First-principles data

trigonal AlBN2 (P3m1) by DFT (r2SCAN) => length of lattice vector a 2.841 angstrom, lattice parameter c 18.68 angstrom, theoretical density 3.348 g cm⁻³, ⟨dNN⟩ 1.664 angstrom, shortest N nearest-neighbour distance 1.517 angstrom, maximum first-shell bond length around nitrogen 1.887 angstrom
Ga3AlAs4 (P3m1), +0.5% biaxial strain in the (0001) plane by DFT-PBEsol => length of lattice vector a 4.031 angstrom, lattice parameter c 26.35 angstrom, theoretical density 4.798 g cm⁻³, ⟨dNN⟩ 2.468 angstrom, shortest Al nearest-neighbour distance 2.464 angstrom, maximum first-shell bond length around aluminum 2.470 angstrom